Simulation summary

formula, system, theory, remark, result
the gas-phase oxygen transfer PtCl2(CO) + N2O → PtOCl2(CO) + N2, -, PW6B95-D3(BJ)//ωB97X-D3(BJ), the same calculation in ωB97M-V missed its lab check on activation energies; strong spin-orbit coupling is left out, "activation enthalpy at 298 K (from separated reactants, singlet path) 114.6 kJ/mol"
gas-phase silylation Ta((CH3)3CN)(N(CH3)2)3 + SiH4 → Ta((CH3)3CN)(N(CH3)2)2(SiH3) + HN(CH3)2, -, PBE0-D3(BJ)//ωB97X-D3(BJ), not checked against measurements, "activation enthalpy at 298 K (from separated reactants, singlet path) 100.1 kJ/mol"
gas-phase reaction CoCp(CO) + HOSiH2OSiH2OH → CoH(OSiH2OSiH2OH)Cp(CO), second reactant: a molecular model of a pair of neighbouring silanols; surface modeled: silica, PW6B95-D3(BJ)//ωB97X-D3(BJ), "not checked against measurements; a proton relay through the neighboring OH wasn't searched, and can be far lower", "activation enthalpy at 298 K (from separated reactants, singlet path) 83.5 kJ/mol"
gas-phase reaction Al(CH2CHCH2)Cl2 → AlHCl2 + CH2CCH2, -, optB88-vdW//PBE0-D3(BJ), "the same calculation in ωB97M-V missed its lab check on main-group barriers; a bond opens before this saddle, over an unknown barrier", activation enthalpy at 298 K (one step) 166.5 kJ/mol
gas-phase reaction Ti(NHtBu)(OMe)3 → Ti(NH2)(OMe)3 + Me2C=CH2, -, r2SCAN-D4//PBE0-D3(BJ), not checked against measurements, activation enthalpy at 298 K (one step) 271.2 kJ/mol
gas-phase oxidative addition Rh(C2H4)2(acac) + H2 → RhH2(C2H4)2(acac), acac: acetylacetonate, ωB97M-V//ωB97X-D3(BJ), this method missed its lab check on activation energies, "activation enthalpy at 298 K (from separated reactants, singlet path) 71.0 kJ/mol"
gas-phase reaction W(NtBu)2(OiPr)2 → W(NtBu)2H(OiPr) + Me2CO, -, ωB97M-V//PBE0-D3(BJ), not checked against measurements, activation enthalpy at 298 K (one step) 153.0 kJ/mol; Gibbs energy of activation at 298 K and 1 bar (one step) 153 kJ/mol; Gibbs energy of activation at 500 K and 1 bar (one step) 153 kJ/mol; Gibbs energy of activation at 700 K and 1 bar (one step) 152 kJ/mol
the gas-phase reaction InMe3 + H2O → InMe2(OH) + CH4, -, PBE0-D3(BJ), not checked against measurements; the barrier from the reactants' complex may be much higher, "activation enthalpy at 298 K (one step, from separated reactants) 32.6 kJ/mol; activation entropy at 298 K and 1 bar (one step, from separated reactants) -142 J/(mol K)"